Ru2Si (Fm-3m), at 12 GPa
functional: DFT-LDA
density of states within about 0.2 eV of the Fermi level: 0.989 states/eV per atom
mean Fermi velocity: 5.412 10⁵ m/s

La2PtRhP2 (P-6m2)
functional: DFT (PBEsol)
density of states within about 0.2 eV of the Fermi level: 0.351 states/eV per atom
shear modulus (Hill average): 44.70 GPa
Young's modulus (Hill average): 120.0 GPa
elastic constant C11: 218.3 GPa
elastic constant C12: 139.1 GPa
elastic constant C13: 75.62 GPa

Zn2Rh2CaB (P4/mmm)
functional: HSE06 hybrid DFT
density of states within about 0.2 eV of the Fermi level: 0.270 states/eV per atom
shear modulus (Hill average): 69.68 GPa
Young's modulus (Hill average): 174.9 GPa
elastic constant C11: 299.6 GPa
elastic constant C12: 71.65 GPa
elastic constant C13: 47.20 GPa

D022 InPd3
functional: optB88-vdW
density of states within about 0.2 eV of the Fermi level: 0.392 states/eV per atom
mean Fermi velocity: 6.683 10⁵ m/s

CrNb5 (Cmmm)
functional: HSE06 hybrid DFT
density of states within about 0.2 eV of the Fermi level: 0.965 states/eV per atom

InAgAu4 (C2/m), +1.6% uniaxial strain along [001], other dimensions held
functional: HSE06 hybrid DFT
density of states within about 0.2 eV of the Fermi level: 0.271 states/eV per atom
energy relative to the unstrained cell: 2.447 meV/atom
uniaxial stress, positive in tension: 2.572 GPa

Al3Cu2 (P-3m1)
functional: r2SCAN meta-GGA
density of states within about 0.2 eV of the Fermi level: 0.215 states/eV per atom

CuIn2 (P4/nmm)
functional: r2SCAN meta-GGA
remark: doubtful
density of states within about 0.2 eV of the Fermi level: 0.357 states/eV per atom

Al3PtWTi (Amm2), -2% uniaxial strain along [010]
functional: HSE06 hybrid DFT
density of states within about 0.2 eV of the Fermi level: 0.194 states/eV per atom
energy relative to the unstrained cell: 2.815 meV/atom
uniaxial stress, positive in tension: -3.140 GPa

Ag3AuNi2 (P4/mmm)
functional: optB88-vdW
density of states within about 0.2 eV of the Fermi level: 1.033 states/eV per atom
spin polarisation near the Fermi level: -44.83 %
largest spin moment on one atom: 0.241 μB

NiIr5 (P4/mmm), +2% biaxial strain in the (110) plane
functional: vdW-DF
density of states within about 0.2 eV of the Fermi level: 1.272 states/eV per atom
energy relative to the unstrained cell: 15.55 meV/atom
mean in-plane stress, positive in tension: 8.285 GPa

MgCuCaSi2 (I-4m2), on the lattice of CaAgMgSi2
functional: HSE06 hybrid DFT
density of states within about 0.2 eV of the Fermi level: 0.170 states/eV per atom